Simulation summary

formula	space group	system	method	remark	result	expt.
ordered NbS0.75Se1.25	P3m1, no. 156	-	GFN1-xTB (tight binding)	doubtful: the average over energy may be far from the value at the Fermi level itself, and can even change the other way	density of states N(E) averaged over approximately EF ± 0.4 eV 1.042 states/eV per atom	-
Cu3Mn3BiSb2	P3m1, no. 156	-	SevenNet-0 (machine-learned potential)	-	cell volume per atom 19.6 Å3/atom	-
Fe2PtNi9	P4/mmm	-2% uniaxial strain along [100]	PBE	-	density of states N(E) averaged over approximately EF ± 0.4 eV 1.091 states/eV per atom; spin polarization near the Fermi level -54.33 %; highest spin moment of any atom 2.891 μ_B; strain energy Es 2.131 meV atom⁻¹; longitudinal stress in uniaxial tension (+) or compression (−) -2.853 GPa	-
Pb2MgS2Se	P-3m1, no. 164	+3% biaxial strain in the (0001) plane	PBEsol	-	lowest zone-center optical phonon frequency (negative if imaginary) 48.75 cm^-1	-
Al8P3As5	Amm2	-	PET-OMat-S (machine-learned potential)	-	cell volume per atom 22.5 Å3/atom	-
GeBi2Sb2Te7	P3m1, no. 156	-	r2SCAN+rVV10+SOC	-	heat of formation -0.13 eV atom⁻¹	-
Sb	Im-3m, no. 229	-	LDA	-	compression modulus 70 GPa	Sb (R-3m): bulk modulus = 40.4 GPa (piston-cylinder compression)
CsCl-type CsAu	-	-1% uniaxial strain along [110]	PET-OMAD-S (machine-learned potential)	-	strain energy Es 0.263 meV atom⁻¹; longitudinal stress in uniaxial tension (+) or compression (−) -0.227 GPa	-
Sb2Te3	-	two-dimensional crystal	PBEsol	-	theoretical direct gap Eg,dir 0.929 eV	-
Pt3Cd3Ge2	Pmm2, no. 25	-	PBEsol	-	heat of formation -0.10 eV atom⁻¹	-
AsTeCl	-	two-dimensional crystal	r2SCAN	-	theoretical direct gap Eg,dir 2.190 eV	-
Cu2Sb	P4/nmm	-1% uniaxial strain along [110]	r2SCAN	-	average transverse strain 0.353 %	-
Ti2SnMoS8	C2/m, no. 12	-	GFN1-xTB (tight binding)	-	compression modulus 32 GPa	-
ordered W0.5Mo0.5Se2	-	two-dimensional crystal	PBE	-	heat of formation -0.61 eV atom⁻¹	-
ordered W0.5Mo0.5N	P-3m1, no. 164	-	SevenNet-0 (machine-learned potential)	without LO-TO splitting	highest optical phonon frequency at Γ 716 cm^-1	-
Cr2P	I41/amd	-	revPBE	doubtful	theoretical energy band gap 0.00 eV	-